Computed values

Crystal  Space group  Case  Functional  Electronic density of states near the Fermi level (within about 0.4 eV) [states/eV per atom]
Sr2Ga3  Cmcm  neutral H interstitial, 50-atom cell  r2SCAN+SOC  0.536
In₄CuPd₁₅  P4/mmm  neutral interstitial N (Nᵢ), supercell of 40 atoms  r2SCAN+D3(BJ)-ATM  0.697